Q: What does r2SCAN give for the (310) surface of Ni5Ir (space group C2/m, No. 12)?
A: The work function φ is 5.0 eV.

Task: estimate the r2SCAN result for half-Heusler titanium nickel stannide.
Answer: relative total energy ΔE of the ZrBeSi-type polymorph 192 meV/atom

Q: What does r²SCAN+D4 give for Hf2Bi (space group C2/m, No. 12)?
A: The theoretical band gap E_g is 0.0 eV.

Q: What does r2SCAN give for Zn3MnS4 (space group P3m1)?
A: The D_calc is 3.93 g/cm³, the energy above the convex hull of competing phases is 10 meV/atom and the atomisation energy per atom is 3.43 eV/atom.